DFT results

compound, space group, system, theory, remark, result
Sr₃SiO, "P6₃/m, No. 176", F atom occupying an O lattice site, a hydrogen-like model (on r²SCAN's band mass), a hydrogen-like estimate, "fluorine donor binding energy below the conduction band edge with the HSE06 hybrid functional 0.01 eV; deepest defect energy level above the VBM or below the CBM, whichever is closer (DFT-HSE06) 0.01 eV"
Mg4Sc5In3S16, P2, F on S's site, the study of a defect in HSE06 (with r²SCAN+rVV10's lattice and size correction), -, "fluorine donor binding energy below the conduction band edge with the HSE06 hybrid functional 0.28 eV; defect acceptor ionization energy EA − EV calculated with HSE06 2.67 eV; deepest defect energy level above the VBM or below the CBM, whichever is closer (DFT-HSE06) 0.28 eV"